Simulation summary

| Crystal | Space group | Case | Method | Remark | Result |
|---|---|---|---|---|---|
| LaLuAl2O6 | I-42m | - | SevenNet-0 (machine-learned potential) | - | atomic volume 11 Å³ per atom |
| w-aluminium nitride | - | -2.4% isotropic strain within the (10-10) plane | MEAM (force field) | - | strain energy Es 10.24 meV per atom; mean in-plane stress σ∥ (positive = tensile) -6.389 GPa |
| CsYTi2O6 | P4/mmm | - | MACE-MPA-0 (machine-learned potential) | - | atomic volume 12 Å³ per atom |
| ordered VTa0.5Nb0.5O4 | C2/m | - | MS2 | doubtful: it includes the strain energy of another functional's geometry | formation energy from the elements -2.7 eV/atom |
| InAl2 | I4/mmm | under 4 GPa | GGA-PBEsol | doubtful | average Fermi velocity 11.69 10⁵ m/s |
| ordered In0.25Ga0.5Al0.25Se | P3m1 | +1% isotropic strain within the (0001) plane | HSE06@PBE | - | calculated direct band gap 1.335 eV |
| zinc silicon nitride (ZnSiN2) | P-6m2 | - | PBE+D3(BJ) | - | density of states at the Fermi level 0.266 states/eV per atom; average Fermi velocity 5.301 10⁵ m/s |
| Ti2PtCo | P4/mmm | - | GGA-PBE | - | density of electronic states g(E) within roughly 0.2 eV on either side of the Fermi level 1.264 states/eV per atom |